DFT results

compound & space group & system & functional & result & experiment \\
\hline
TlIn3S5 & C2/m & - & AMSET (on r2SCAN's bands) & electron mobility in the photodiode 11.0 cm²/Vs; hole drift mobility in the photodiode 4.6 cm²/Vs & - \\
GdSeF & P4/nmm & - & HSE06 with independent particles & ion-clamped IPA dielectric constant computed on HSE06 bands 5.88; optical absorption coefficient at 248 nm (HSE06 bands) 50.40 per μm & - \\
BaSn3O4 & P-62c & - & Boltzmann equation in r2SCAN & off-diagonal share of the lattice thermal conductivity at 300 K from r2SCAN Boltzmann transport 5.13 %; κL,max/κL,min at 300 K (r2SCAN, BTE) 3.72; κ_lat along the lowest-conductivity axis (T = 300 K, r²SCAN) 1.85 W/m-K; r2SCAN Boltzmann-equation mean phonon linewidth relative to frequency at 300 K 2.62 %; average κL at 300 K (BTE, r2SCAN) 3.53 W/m-K & - \\
Zr5InPb3 & P63/mcm & - & r2SCAN, with independent particles & imaginary refractive index k of the film at 365 nm 2.46; film RI at 365 nm 2.89 & - \\
BaMn3O6 & C2/m & - & r2SCAN & calculated band gap 0.00 eV & - \\
BZT (barium zinc tantalum oxide) & - & - & r2SCANh & total magnetic moment per atom 0.00 μB/atom & - \\
CdBeS2 & Pna21 & temperature: 300, carriers: holes, doping: 19 & r2SCAN & AMSET-calculated p-type mobility at 300 K along the axis with the second-highest mobility 14 cm²/Vs; relative contribution of polar optical phonons to hole scattering in the pure crystal at 300 K 95 %; inverse hole lifetime due to polar phonons in the impurity-free crystal at 300 K 86.6 per ps; hole mobility at p = 10¹⁹ cm⁻³ and 300 K (AMSET) 17 cm²/Vs; electrical conductivity σ computed with AMSET for 10¹⁹ cm⁻³ hole doping at 300 K 27 S/cm; doping-optimised p-type AMSET power factor along the most favourable axis at 300 K 22.0 μW/(cm K²) & - \\
PbBi2Nb2O9 & I4/mmm & - & Meep, on r2SCAN with the gap of HSE06 & efficiency of one zone of a flat lens at a wavelength of 532 nm 62.6 % & - \\
(0 2 1) Fe5Pt surface & Cmmm & - & r2SCAN & γ_surf 2.40 J m-2 & - \\
(1 1 1) Ti3ZnO surface & Pm-3m & - & r2SCAN & γ_surf 1.80 J m-2 & - \\
cadmium carbodiimide (CdCN2) & R-3m & - & optB86b-vdW & ΔEf 0.02 eV atom⁻¹ & - \\
Cd5Te4S & I-4 & temperature: 600, bands: hse06, carriers: electrons, doping: 19 & AMSET without the carriers' screening of phonons (r2SCAN's bands fitted to HSE06's, with spin-orbit coupling) & electron mobility at 600 K (AMSET) 189 cm²/Vs; μe (AMSET, 600 K, second-best axis) 191 cm²/Vs; POP share of the total electron scattering rate at 600 K (pure crystal) 97 %; intrinsic electron–polar-phonon scattering rate at 600 K 72.2 per ps; μn from AMSET at 600 K and 10¹⁹ electrons/cm³ 141 cm²/Vs; electrical conductivity at an electron concentration of 10¹⁹ cm⁻³ and 600 K (AMSET) 226 S/cm & - \\
sulvanite-type Cu3NbTe4 & - & temperature: 600, bands: hse06, carriers: holes, doping: 19 & perturbation theory (r2SCAN) & clamped-ion permittivity ε∞ used for AMSET transport calculations 9.0 & - \\
MnPtSb & F-43m & - & r2SCAN & calculated density 10.30 g/cc; decomposition energy (negative if stable) -40 meV per atom; E_coh per atom 4.43 eV atom⁻¹; Fermi-level density of states 0.30 per eV per atom & density = 10.38 g/cm³ (C1b, slowly cooled from 850 C, ordered) \\
(1 0 0) CaCu3Ga2 surface & Cmmm & - & r2SCAN & γ_surf 1.16 J m-2 & - \\
FeSn3 & Cmce & - & r2SCAN & calculated density 7.49 g/cc; decomposition energy (negative if stable) 160 meV per atom; E_coh per atom 3.45 eV atom⁻¹; Fermi-level density of states 0.41 per eV per atom & - \\